formula  symmetry  theory  maximum long-time d-shell magnetic moment in the paramagnetic phase [μ_B]  largest instantaneous d-shell moment m_inst [μ_B]  quasiparticle mass renormalization
CdVO₃ (cadmium vanadium oxide)  I4/mcm, No. 140  PBEsol+DMFT  0.510  1.580  1.800